compound & symmetry & functional & result & expt. \\
\hline
Hg$_3$ZrSe$_2$Cl$_6$ & P$\bar{3}$m1 & r2SCAN+rVV10 & convex hull distance ΔE$_{hull}$ 11 meV/atom; E$_{coh}$ 3.06 eV per atom; theoretical density 5.16 g/cc; formation energy per atom including spin-orbit coupling -1.265 eV per atom & Hg3ZrSe2Cl6 (phase not stated): density 5.42 g/cm³ (calculated from lattice parameters, X-ray density) \\
Re$_2$Al & I4/mmm & r²SCAN & Fermi-level DOS projected onto Re 5d orbitals (per eV per Re atom) 0.56; Fermi-level DOS projected onto Al 3p orbitals (per eV per Al atom) 0.10 & - \\
Rb$_2$Er$_2$PaTe$_6$ & C2/m & r2SCAN+rVV10 & average electron effective mass 2.60 m₀ & - \\
C$_{16}$H$_{10}$N$_2$OS & P$\bar{1}$ & r2SCAN+rVV10 & convex hull distance ΔE$_{hull}$ 316 meV/atom; E$_{coh}$ 5.34 eV per atom; theoretical density 1.46 g/cc & - \\
Pt$_2$Al$_3$ & P$\bar{3}$m1 & r²SCAN & absorptive part of the interband relative permittivity at 3 eV 11; absorptive part of the interband relative permittivity at 5 eV 7.8 & - \\
LaPdPtIn & P$\bar{6}$m2 & r²SCAN & plasma frequency 4.37 eV; root-mean-square Fermi velocity 6.09 ×10⁵ m/s; ρ$_{0λ}$ product 16.7 ×10⁻¹⁶ Ω m²; lowest plasma frequency ω$_p$ 2.92 eV; Drude plasma energy (maximum over directions) 4.94 eV; ρ$_{0λ}$ along the best axis 13.3 ×10⁻¹⁶ Ω m² & - \\
Rh$_5$Ga$_4$Ge & P4/mmm & r²SCAN & absorptive part of the interband relative permittivity at 3 eV 13; absorptive part of the interband relative permittivity at 5 eV 5.0 & - \\
RbAgCuCl5 & C2/c & r2SCAN+U+rVV10 & copper electric field gradient (V$_{zz}$) -14.3 ×10²¹ V/m²; Cu quadrupolar asymmetry parameter η$_Q$ 0.01; abs(C$_Q$) for Cu 76.2 MHz; highest nuclear quadrupole resonance frequency of copper 38.1 MHz & - \\
Mn$_{22}$GeC$_6$ & P$\bar{1}$ & r²SCAN & V/N 10.8 Å3/atom & - \\
GeNbS3 & Pnma & r2SCAN+rVV10 & absorption cross section per particle volume (C$_{abs}$/V) for a small sphere immersed in water, 400 to 700 nm 15 μm²/μm³; absorption cross section per particle volume (C$_{abs}$/V) for a small sphere immersed in water, 700 to 1350 nm 7.5 μm²/μm³ & - \\
Y$_4$MgZn$_2$Ga & R$\bar{3}$m & r²SCAN & per-atom electron population of the occupied Y(4d) states 2.4; occupied Y 4d band centre relative to E$_F$ -1.55 eV; per-atom electron population of the occupied Zn(3d) states 9.9; occupied Zn 3d band centre relative to E$_F$ -7.06 eV; per-atom electron population of the occupied Ga(4s) states 1.2; occupied Ga 4s band centre relative to E$_F$ -6.29 eV & - \\
CAS2 (CaAl$_2$Si$_2$O$_8$) & P$\bar{3}$c1 & r2SCAN + SOC & valence-band spin splitting Δ$_v$ 0.00 meV; valence-band spin-splitting constant 0.00 eV Å; conduction-band spin splitting 0.00 meV; spin-splitting strength α in the conduction band 0.00 eV Å & - \\
Zr$_2$PtGa & P2$_1$/m & r²SCAN & mean Zr Bader volume 15.0 Å³; mean Pt Bader volume 26.9 Å³; mean Ga Bader volume 20.6 Å³ & - \\
Ge$_2$P$_2$S$_6$ & P2$_1$/c & r2SCAN shifted to the HSE06 gap & refractive index at 589 nm for light polarized along b 2.73; refractive index at 589 nm approximately along c* 2.77; refractive index at 589 nm in a direction 8° from the a axis 2.91 & - \\
Lu4(Te4O10)(SO4)4 & P-1 & r²SCAN & pressure coefficient of the band gap dE_g/dP -94.8 meV/GPa; calculated change in band gap per unit volumetric strain 2.59 eV; calculated direct-gap volume deformation potential a$_V$ 2.51 eV; bulk modulus B 27.3 GPa & - \\
TlAg$_2$CoF$_8$ & P2/m & r2SCAN+U & net spin moment 0.00 μB per atom & - \\
La$_2$TiPt$_3$Si$_4$ & P$\bar{4}$m2 & r²SCAN & mean La Bader volume 20.4 Å³; mean Ti Bader volume 11.5 Å³; mean Pt Bader volume 24.6 Å³; mean Si Bader volume 15.0 Å³ & - \\
NaRa$_2$ReO$_6$ & Fm$\bar{3}$m & r²SCAN & conduction-band density-of-states effective mass 2.2 m₀; N$_C$ (300 K) 8.2e+19 cm⁻³; energy separation between the two lowest conduction bands 0.75 eV; m$_h$* 3.4 m₀; hole density-of-states effective mass 14 m₀; effective DOS N$_v$ (T = 300 K) 1.3e+21 cm⁻³ & - \\
AuICl$_6$ & P$\bar{1}$ & r2SCAN + SOC & valence-band spin splitting Δ$_v$ 0.00 meV; valence-band spin-splitting constant 0.00 eV Å; conduction-band spin splitting 0.00 meV; spin-splitting strength α in the conduction band 0.00 eV Å & - \\
RbBeInCl4 & P21/m & r2SCAN+rVV10 & conduction-band density-of-states effective mass 2.4 m₀; N$_C$ (300 K) 9.3e+19 cm⁻³; energy separation between the two lowest conduction bands 0.33 eV; m$_h$* 1.9 m₀; hole density-of-states effective mass 6.5 m₀; effective DOS N$_v$ (T = 300 K) 4.2e+20 cm⁻³ & - \\
GaCrF$_6$ & R$\bar{3}$ & r2SCAN+U & G 48.2 GPa; Young's modulus 105 GPa; lateral contraction ratio ν 0.09; theoretical density 4.21 g/cc; bulk modulus B 36.6 GPa; universal anisotropy index (5G_V/G$_R$ + K$_V$/K$_R$ − 6) 2.8 & - \\
MgAgAu$_4$Al$_2$ & R$\bar{3}$m & r²SCAN & G 18.8 GPa; Young's modulus 53.8 GPa; lateral contraction ratio ν 0.43; theoretical density 12.1 g/cc; bulk modulus B 125 GPa; universal anisotropy index (5G_V/G$_R$ + K$_V$/K$_R$ − 6) 13 & - \\
silver neptunyl(V) selenite (AgNpO$_2$(SeO$_3$)) & P$\bar{1}$ & r²SCAN & 45 component of the elastic stiffness tensor in Voigt notation 2.0 GPa; 46 component of the elastic stiffness tensor in Voigt notation -0.5 GPa; 56 component of the elastic stiffness tensor in Voigt notation -1.1 GPa & - \\
BaGdCuSe$_3$ & Cmcm & r2SCAN+rVV10 & net spin moment 0.00 μB per atom & - \\
Co$_4$Au$_2$Si$_7$ & C2/m & r²SCAN & Fermi-level DOS projected onto Co 3d orbitals (per eV per Co atom) 0.72; Fermi-level DOS projected onto Au 5d orbitals (per eV per Au atom) 0.13; Fermi-level DOS projected onto Si 3p orbitals (per eV per Si atom) 0.28 & - \\
cobalt pyrovanadate (Co$_2$V$_2$O$_7$) & P2$_1$/c & r2SCAN+U & 44 component of the elastic stiffness tensor in Voigt notation 59.9 GPa; 55 component of the elastic stiffness tensor in Voigt notation 44.9 GPa; 66 component of the elastic stiffness tensor in Voigt notation 51.9 GPa; 15 component of the elastic stiffness tensor in Voigt notation 13.6 GPa; 25 component of the elastic stiffness tensor in Voigt notation 7.0 GPa; 35 component of the elastic stiffness tensor in Voigt notation 12.7 GPa & - \\
Ca3Zn2Ga4 & C2/m & r²SCAN & mean Ca Bader volume 14.4 Å³; mean Zn Bader volume 21.9 Å³; mean Ga Bader volume 26.5 Å³ & - \\
Cs$_4$PrAc$_3$O$_8$ & R$\bar{3}$m & r²SCAN & conduction-band density-of-states effective mass 0.93 m₀; N$_C$ (300 K) 2.3e+19 cm⁻³; energy separation between the two lowest conduction bands 0.00 eV; m$_h$* 1.4 m₀; hole density-of-states effective mass 2.4 m₀; effective DOS N$_v$ (T = 300 K) 9.2e+19 cm⁻³ & - \\
CsReCl$_4$ & Ama2 & r2SCAN+rVV10 & ΔE$_f$ -1.44 eV per atom & - \\
TiCu$_4$ZnAl$_2$ & I4$_1$/amd & r²SCAN & ρλ along the worst axis 41.7 ×10⁻¹⁶ Ω m² & - \\
Sr$_2$FeGaO$_5$ & Cmc2$_1$ & r2SCAN+U & 11 component of the elastic stiffness tensor in Voigt notation 234 GPa; 12 component of the elastic stiffness tensor in Voigt notation 74.7 GPa; 13 component of the elastic stiffness tensor in Voigt notation 55.1 GPa; 22 component of the elastic stiffness tensor in Voigt notation 128 GPa; 23 component of the elastic stiffness tensor in Voigt notation 88.6 GPa; 33 component of the elastic stiffness tensor in Voigt notation 135 GPa & - \\
Ca2VN3 & Cmc21 & r²SCAN & convex hull distance ΔE$_{hull}$ 50 meV/atom; E$_{coh}$ 5.23 eV per atom; theoretical density 3.19 g/cc & - \\